Simulation summary

r²SCAN gives BaMgGeSe$_{4}$ (P4/nbm, No. 125) a static dielectric constant of 7.4.